Simulation summary

Al1 Ga2 O6 Rh1 in P2<sub>1</sub>/m, carriers: electrons; HSE06 (remark: or more); m<sub>e</sub>* (HSE06, heaviest direction) 50 m_0